- SiGeN2O (space group P21): r2SCAN average volume per atom 13 Å3/atom